Calculated properties

Crystal	Case	Method	Remark	Solute segregation energy, referenced to an interstitial site in bulk Ru (negative values favour segregation) [eV]
B-segregated Ru(0001)/wz-AlN(000-1) coincidence interface, N-terminated	substituting on the most compressed Ru site, one solute atom per 0.76 nm², matched at 4:3 surface cells, rotated by 30°, AlN strained by 0.5% and 0.5%	r²SCAN	not checked against measurements; an idealized interface, with no sites tried inside the AlN	0.90